Calculated properties

Crystal  System  Theory  Remark  Result
amorphous InGaZnO4 (a-InGaZnO4)  O atom (bonded to 1 Ga and 2 Zn; 3.01 Å from the defect) at interstitial H (charge -1; as H on metal; nearest metals Ga at 1.7 Å, Zn at 1.7 Å, Ga at 3.0 Å, In at 3.3 Å and Ga at 3.4 Å)  LAK on r²SCAN geometries  such values missed their lab check; a learned potential made the glass; the structure isn't a minimum in HSE06; usually not the lowest form at this charge  electric quadrupole coupling constant C_Q of the O-17 nucleus 4.68 MHz
amorphous In-Ga-Zn oxide (In:Ga:Zn = 2:1:2)  O atom (bonded to 1 In, 1 Ga and 1 Zn; 2.82 Å from the defect) at an O vacancy holding one H (charge -1; as H on metal; the missing O was bonded to 3 In; nearest metals In at 2.1 Å, In at 2.1 Å, In at 2.2 Å, Ga at 3.3 Å and In at 3.3 Å)  LAK on r²SCAN geometries  such values missed their lab check; a learned potential made the glass; metals trap two of the electrons, and in HSE06 such forms are almost never as stable as charge +1  electric quadrupole coupling constant C_Q of the O-17 nucleus 2.62 MHz
a-InGaZnO (In:Ga:Zn = 4:2:3)  O atom (bonded to 2 In, 1 Ga and 1 Zn; 2.95 Å from the defect) at an O vacancy holding one H (charge +1; as H on metal; the missing O was bonded to 2 In and 2 Zn; nearest metals Zn at 1.8 Å, Zn at 1.9 Å, In at 2.0 Å, In at 2.6 Å and In at 3.7 Å)  r2SCAN  such values missed their lab check; a learned potential made the glass  electric quadrupole coupling constant C_Q of the O-17 nucleus -2.38 MHz; EFG asymmetry parameter η 0.76
a-InGaZnO (In:Ga:Zn = 1:3:6)  O atom (bonded to 1 In, 1 Ga and 2 Zn at 1.85 to 2.24 Å), non-defective cell, melt-quench realization 2  LAK on r²SCAN geometries  such values missed their lab check; a learned potential made the glass  electric quadrupole coupling constant C_Q of the O-17 nucleus -1.98 MHz